Computed values

selenium–krypton neutral-atom pair in isolation, lowest electronic state found by scalar-relativistic r2SCAN → highest occupied molecular orbital energy at a separation of 3.5 Å -5.91 eV
wurtzite Al0.67Sc0.33N(0001) film sandwiched between Si-terminated CoSi2(111) electrodes under short-circuit conditions, 8 cation planes thick, ordered alloy with zigzag chains of the rarer cation, fluorite-type CoSi2 strained to fit the film, abrupt single-domain model, polarized from bottom to top, with one N moved from the film's outermost layer into the electrode at the top interface, one per 83 Å², neutral cell, planes counted from the interface that the polarization points away from by r2SCAN+rVV10 (remark: not checked against measurements; an electrode reconstructed) → Fermi-level-referenced band shift from the defect at cation plane 1 -0.07 eV, Fermi-level-referenced band shift from the defect at cation plane 2 -0.08 eV, Fermi-level-referenced band shift from the defect at cation plane 3 -0.08 eV, Fermi-level-referenced band shift from the defect at cation plane 4 -0.10 eV, Fermi-level-referenced band shift from the defect at cation plane 5 -0.12 eV, Fermi-level-referenced band shift from the defect at cation plane 6 -0.12 eV
WAl5 in P6_322, No. 182, 0.2 at.% excess W by RPBE + transition-state theory with r2SCAN vibrations (remark: the same calculation in r2SCAN missed its lab check on diffusion in compounds; a lower path may exist) → in-plane (basal) diffusion activation energy Q of W at 300 °C (net atomic transport, not tracer) 2.55 eV, log10 of the mass-transport (not tracer) diffusion coefficient of W in cm²/s at 100 °C in the basal plane -38.1, log10 of the mass-transport (not tracer) diffusion coefficient of W in cm²/s at 300 °C in the basal plane -26.0, log10 of the mass-transport (not tracer) diffusion coefficient of W in cm²/s at 400 °C in the basal plane -22.7
O-vacancy defect in a-In-Ga-Zn-O of metal composition In:Ga:Zn = 2:1:2 (atomic), 161-atom sample no. 5, Fermi level at the conduction band minimum, against ½O2 by DFT (r2SCAN) (remark: a learned potential made the glass; not checked against measurements; corrected for the glass's own relaxation) → E_f + Em (lowest formation energy, long-range migration barrier), q = +2 2.90 eV
aqueous C6H20N4²⁺, singlet, protonated at amine N ×2; ligand, in any protonation state: triethylenetetramine by B3LYP-D4/C-PCM with 12 explicit outer waters → average number of solute–outer water hydrogen bonds with the solute as donor 2.7, mean H-bond count with outer waters (solute as acceptor) 1
oxygen vacancy in amorphous In–Ga–O (In:Ga = 1:5), mean over sites by HISS (remark: a learned potential made the glass; leaves out levels buried in the valence band, so may be too shallow) → Ed − EC (filled KS defect level), q = 0 -2.63 eV
surface-hydroxylated m-HfO2(-111) (2.3 OH_t and 2.3 OH_br per nm²), surface Hf atom (bonded to 6 O, and to O of the adsorbate; 1.6 Å below the adsorbate-free surface's top heavy atom; one of 3 alike) beside intact adsorbed Mo(CO)6, coverage 0.76 per nm² by r2SCAN+rVV10 (remark: a bond of the surface opens) → shortest Hf-O bond distance 2.06 Å, d_max(Hf–O) 2.29 Å, r(Hf_surf–O_ads) 2.22 Å
amorphous In-Zn oxide (In:Zn = 1:3), In atom (bonded to 5 O; 2.85 Å from the defect) at interstitial H (charge +1; as a hydroxyl; nearest metals Zn at 2.3 Å, In at 2.7 Å, Zn at 2.7 Å, Zn at 2.8 Å and In at 2.8 Å) by DFT (r2SCAN) (remark: such values missed their lab check, which had only other elements; a learned potential made the glass) → C_Q(¹¹⁵In) -186 MHz, asymmetry parameter η of the electric field gradient tensor 0.26
reaction 2 Ir(EtCp)(cod)(g) + 9 Al(CH3)3(g) → Ir2Al9(s) + 57/2 C2H4(g) + 9/2 H2(g), cod: 1,5-cyclooctadiene by ωB97M-V with measured sublimation enthalpies and rev-vdW-DF2's formation energy of the solid (remark: this method missed its lab check) → ΔH_rxn(298 K) 13.70 eV
gas-phase dissociative electron attachment e⁻ + W(vinyl)F5 → WF5 + C2H3⁻ by r2SCAN-D4//ωB97X-D3(BJ) (remark: not checked against measurements) → thermochemical threshold Eth(0 K) 2.09 eV
beta-Si3N4 in P63/m, Nb on Si's site, net spin 1 μB at charge 0 and 2 μB at charge -1 by HISS (remark: such values missed their lab check) → reorganisation energy λ for q = 0, starting at the q = -1 equilibrium geometry 0.87 eV, electron–phonon coupling strength (Huang–Rhys factor) in charge state 0, from the geometry of charge state -1 19, effective phonon energy ħΩ in charge state 0, along the 0/-1 configuration coordinate 39 meV, reorganisation energy λ for q = -1, starting at the q = 0 equilibrium geometry 0.88 eV, electron–phonon coupling strength (Huang–Rhys factor) in charge state -1, from the geometry of charge state 0 18, effective phonon energy ħΩ in charge state -1, along the 0/-1 configuration coordinate 40 meV
the gas-phase dissociative ionization e⁻ + GaCl3(C2H4) → GaCl2(C2H4) + Cl⁺ + 2 e⁻ by CCSD(T)//ωB97X-D3(BJ) (remark: not checked against measurements) → thermochemical threshold Eth(0 K) 17.05 eV
initially clean TiN(100) with 8.4 nm⁻² of N replaced, each by 3 F, removal of one surface atom as NF3(g), 0.71 nm² cell by rev-vdW-DF2//r2SCAN+rVV10 (remark: not checked against measurements; a rebuilt layer, which a real surface needn't reach; an upper bound) → lowest-energy removal cost among the sites examined, any ligands taken off the surface 16.35 eV
NiSi in Pnma, Zn on Si's site by DFT (r2SCAN) → defect relaxation volume (192-site supercell) 1.2 Å^3, shortest defect–Ni distance 2.38 Å, Δr(Zn), displacement of the defect atom from the site centre 0.08 Å, Bader charge of the Zn defect atom 0.33 e
hydroxylated ZrO2(-111) in the monoclinic phase, with 4.5 bridging OH/nm², reaction Ru(tmm)(CO)3 → Ru(tmm)(CO)2* + CO (Ru(tmm)(CO)3 = tricarbonyl(trimethylenemethane)ruthenium) at a full inhibitor layer of acetic acid (bound by AcOH + OH* → C2H3O2* + H2O; 4.5 per nm²), less one molecule per cell,, 1.33 nm² cell, gas at 10 Pa by transition-state theory on optB88-vdW//r2SCAN+rVV10 (remark: not checked against measurements; no saddle was found; the products lie above the transition state; with estimated vibrations) → log10 of the reaction probability at 250 °C -13.2
the gas-phase reaction TeCl → Te + Cl by a collision-limit estimate on PBE0-D3(BJ) (remark: not checked against measurements; spin-orbit coupling is treated only roughly) → log10 of the upper limit to the high-pressure-limit rate constant (s⁻¹) at 200 °C -14.9, log10 of the upper limit to the high-pressure-limit rate constant (s⁻¹) at 300 °C -9.7, log10 of the upper limit to the high-pressure-limit rate constant (s⁻¹) at 400 °C -6.1
SiF3-OB(OH)2 + HF reaction in water (Si–O cleavage, borosilicate glass cluster model), 3 further explicit waters, etchant at 1 mol/L, associative path by ωB97M-V/SMD//B3LYP-D4 (remark: this method missed its lab check) → Gibbs free energy of the reactant complex relative to the separated reactants at 25 °C 26.4 kJ mol⁻¹, first transition-state free energy with respect to infinitely separated reactants (silicon–fluorine bond formation and hydrogen transfer, 25 °C) 29.7 kJ mol⁻¹, Gibbs free energy of the first intermediate (adduct) relative to the separated reactants at 25 °C -6.8 kJ mol⁻¹, relative Gibbs energy of TS2 (Si-O formation and H transfer, 25 °C, separated reactants = 0) 19.1 kJ mol⁻¹, G_rel of intermediate 2 (adduct, 25 °C, reference: reactants at infinite separation) -0.8 kJ mol⁻¹, Gibbs free energy of the third intermediate (adduct) relative to the separated reactants at 25 °C -11.7 kJ mol⁻¹
the gas-phase ion-pair formation e⁻ + SnMe3Ph → SnMe2Ph⁺ + CH3⁻ + e⁻ by ωB97M-V//ωB97X-D3(BJ) (remark: not checked against measurements) → thermochemical threshold Eth(0 K) 9.02 eV
otherwise chlorine-covered germanium (001)-(2×1) surface, reaction SiH4(g) → SiH3* + H* (dissociative adsorption) at the two atoms of one dimer (bare Ge and bare Ge), 2.56 nm² cell by rev-vdW-DF2//r2SCAN+rVV10 (remark: not checked against measurements; the adsorbed state is at another site) → adsorption energy before reaction (negative if bound) -0.62 eV
gas-phase ion-pair formation e⁻ + SiH(NHMe) → SiH⁻ + NHMe⁺ (rearranged) + e⁻ by CCSD(T)//ωB97X-D3(BJ) (remark: not checked against measurements) → thermochemical threshold Eth(0 K) 9.03 eV
In2O3 (Ia-3) with Nb on 6.25% of the In sites (1.9×10²¹ cm⁻³), periodic array of neutral dopants, site beside 6 O, at the undoped r2SCAN lattice, site symmetry 2, no spin-orbit coupling by TASK on r2SCAN geometries (remark: not checked against measurements; another form is close in energy, and other methods may prefer it) → EF − EC (rigid-band approximation, undoped host at the same electron concentration) 1.593 eV, Fermi-level DOS of the undoped crystal in the rigid-band approximation (RBA) at the same electron density n 2.4e+21 per eV per cm³
gas-phase dissociative ionization e⁻ + Ga(OEt)2 → Ga(OEt) + OEt⁺ (rearranged) + 2 e⁻ by r2SCAN-D4//ωB97X-D3(BJ) (remark: not checked against measurements) → thermochemical threshold Eth(0 K) 8.00 eV
ZrO2 in the tetragonal P42/nmc structure with Be replacing 3.12% of the cations, charge-balanced by vacancies on 1.56% of the O sites, clamped to the polar phase's (001) plane at +2% biaxial strain, in its own lowest orientation, one quasi-random Zr31BeO63 cell by r2SCAN+rVV10 (remark: this method missed its lab check; the tetragonal cell is distorted, and is tetragonal only on average) → tr(ε^S)/3 (static, relative) 29.7, out-of-plane static dielectric constant (constant strain, c axis in plane) 33.3, lowest principal clamped static permittivity ε^S 17.7, intermediate principal static dielectric constant (strain-clamped) 32.2, largest eigenvalue of the static dielectric tensor at fixed strain 39.3
reaction Ni(EtCp)* → Ni* + (EtCp)* on Ni(111) by harmonic transition-state theory on rev-vdW-DF2 (remark: this method missed its lab check on barriers; the saddle has no imaginary mode on a rigid slab; DFT didn't follow the whole path) → log10 of the forward rate constant in s⁻¹ at 200 °C 6.3, log10 of the forward rate constant in s⁻¹ at 300 °C 7.4, log10 of the forward rate constant in s⁻¹ at 400 °C 8.1, base-10 logarithm of the per-site reverse rate constant in s⁻¹ at 300 °C and unit coverages 9.5
gas-phase reaction SnCl3(OiPr) → SnCl2(OiPr) + Cl by r2SCAN-D4//PBE0-D3(BJ) → bond dissociation enthalpy, ΔH_298 341.7 kJ mol⁻¹
Al(CH3CH(CH3)O)I* → Al(CH3CH(CH3)O)* + I* on Al-terminated Al3Ti(110) by rev-vdW-DF2 (remark: this method missed its lab check; the top lies below the separated reactants or products) → activation barrier relative to the adsorbed reactant 0.69 eV
ZrO2 in the tetragonal P42/nmc structure with Sc replacing 6.25% of the cations, charge-balanced by vacancies on 1.56% of the O sites, clamped to the polar phase's (001) plane at -2% biaxial strain, in its own lowest orientation, one quasi-random Zr30Sc2O63 cell by r2SCAN+rVV10 → mass density 6.089 g/cm3, effective polar phonon frequency ω_eff 249 1/cm
Si-O bond-breaking step in wet etching of Al silicate by aqueous H3PO4 (cluster model Si(OH)3-OAl(OH)2(H2O)), 3 further explicit waters, etchant at 1 mol/L, associative path by r2SCAN-D4/SMD//B3LYP-D4 (remark: this method missed its lab check; the metal has fewer neighbors than in many solids, so may react far more easily than its film; the metal may hold too few waters; forms with a further bridge, which can be much lower, were left out) → Gibbs free energy of activation ΔG‡ at 25 °C for the greatest climb from the reactants or any previously reached minimum 55.5 kJ mol⁻¹, log10(k_Eyring/s⁻¹) per bond at 25 °C with 1 mol/L etchant 3.1
gaseous TiCpMe3, name: (cyclopentadienyl)trimethyltitanium by ωB97M-V//ωB97X-D3(BJ) → Ti 3d AO contribution to the excess-electron MO (optimized anion) 86 %, C 2p AO contribution to the excess-electron MO (optimized anion) 6 %, H 1s AO contribution to the excess-electron MO (optimized anion) 4 %, root-mean-square (RMS) radius of the orbital occupied by the extra electron in the geometry-optimized anion 1.3 Å
reaction Ru(PhEt)* + O* → Ru* + cyclo[C(CH2CH3)CH(O)CHCHCHCH]* on Ru(10-15), PhEt: ethylbenzene by r2SCAN+rVV10//rev-vdW-DF2 (remark: the same calculation in rev-vdW-DF2 missed its lab check; the barrier may be too low, as DFT didn't follow the whole path; a much lower path may exist; only an estimate, as no saddle converged) → Ea relative to separately adsorbed reactants 3.42 eV
molybdenum monocarbide in P-6m2, No. 187, vacancy-assisted Ru migration, on Mo's site, paired with a vacancy of Mo by DFT (r2SCAN) → Q_Bader(Ru), lowest-energy state 0.61 e, Ru magnetic moment in the lowest-energy configuration 0.0 μB, defect-induced volume change upon relaxation, lowest-energy state -3.7 Å^3, shortest Ru-C distance in the lowest-energy state 2.19 Å
Y2Si2O7 with an amorphous structure, reaction Y-O + H2O → Y-OH + H-O of one molecule with one Y-O bond, at one 2.32 Å bond picked for a low transition state, with the attacked Y bonded to 8 O, and the leaving O to 1 Si and 2 Y at angles of 100° and 163° to the bond by PBE0-D3(BJ) on r2SCAN+rVV10 geometries (remark: barely checked against measurements; a learned potential made the glass; other bonds change too; probably about 0.2 eV too low, to judge by coupled cluster on molecules; the search is unsure in glasses with a metal; the attacked bond doesn't fully break) → TS energy (relative to the isolated molecule and bare glass) -1.06 eV, energy barrier relative to the most stable pre-reaction complex at the bond 0.57 eV